Calculated properties

compound  space group  method  total magnetic moment per atom [μB/atom]
Ni2V  Cmcm, no. 63  DFT (PBEsol)  0.2